* Li2NiO3 [C2/m, no. 12]: r2SCAN+U average κL at 300 K without isotope scattering (r2SCAN+U, phonon BTE) 12.63 W/mK